DFT results

TaRu5Si4 (P4/mmm) by LDA -> mean density of states in a window of roughly ±0.2 eV centred on E_F 0.357 states/eV per atom
Zr₃GaN (Cmcm), -1% uniaxial deformation along [001] by PBEsol -> mean density of states in a window of roughly ±0.2 eV centred on E_F 0.614 states/eV per atom, E_strained − E_unstrained 1.265 meV atom⁻¹, axial stress under uniaxial loading (tensile positive) -2.408 GPa
FeCo₂Ni₂ (R3m), under biaxial strain of +1.5% in the (0001) plane by LDA -> mean density of states in a window of roughly ±0.2 eV centred on E_F 1.379 states/eV per atom, spin polarization ratio near the Fermi energy -49.09 %, largest local magnetic moment (spin contribution) 2.050 Bohr magnetons
GdMn2Si2 (I4/mmm), +1.6% biaxial strain in the (001) plane by PBEsol -> mean density of states in a window of roughly ±0.2 eV centred on E_F 0.545 states/eV per atom, spin polarization ratio near the Fermi energy -15.92 %, largest local magnetic moment (spin contribution) 6.769 Bohr magnetons, E_strained − E_unstrained 5.548 meV atom⁻¹, half-trace of the in-plane stress tensor (compression negative) 3.595 GPa
ZrSnS₂Te₂ (P3̄m1) by LDA -> mean density of states in a window of roughly ±0.2 eV centred on E_F 0.232 states/eV per atom
Y4TiSb5 (I4/m) by PBEsol -> mean density of states in a window of roughly ±0.2 eV centred on E_F 0.450 states/eV per atom
Cu₅Ge (C2/m) by MS0 -> mean density of states in a window of roughly ±0.2 eV centred on E_F 0.294 states/eV per atom
SbP5 (Cm), -3% biaxial strain in the (001) plane by r2SCAN+D3(BJ) -> mean density of states in a window of roughly ±0.2 eV centred on E_F 0.120 states/eV per atom, E_strained − E_unstrained 15.49 meV atom⁻¹, half-trace of the in-plane stress tensor (compression negative) -4.134 GPa
NaInBi (P1) by optB88-vdW -> mean density of states in a window of roughly ±0.2 eV centred on E_F 0.114 states/eV per atom
SrCa₃Cu₄ (P3m1), +1% uniaxial deformation along [11̄00] by BEEF-vdW -> mean density of states in a window of roughly ±0.2 eV centred on E_F 0.556 states/eV per atom
V₅RuGe₂ (P4̄m2), -1.6% uniaxial deformation along [100] by PBEsol -> mean density of states in a window of roughly ±0.2 eV centred on E_F 0.548 states/eV per atom, E_strained − E_unstrained 3.592 meV atom⁻¹, axial stress under uniaxial loading (tensile positive) -5.603 GPa
WAl4 (I4/m) by revTPSS -> mean density of states in a window of roughly ±0.2 eV centred on E_F 0.503 states/eV per atom
Sr₄Sn₃Si (Pmm2), -3% uniaxial deformation along [001] by PBEsol -> mean density of states in a window of roughly ±0.2 eV centred on E_F 0.414 states/eV per atom, E_strained − E_unstrained 5.932 meV atom⁻¹, axial stress under uniaxial loading (tensile positive) -2.064 GPa
ScRh4Al3 (Pmmm) by SCAN -> mean density of states in a window of roughly ±0.2 eV centred on E_F 0.257 states/eV per atom
Zr3VAu2 (Cm) by LDA -> mean density of states in a window of roughly ±0.2 eV centred on E_F 0.886 states/eV per atom
SbB₂NAs₂ (Imm2), at a pressure of 2 GPa by MS-B86bl -> mean density of states in a window of roughly ±0.2 eV centred on E_F 0.224 states/eV per atom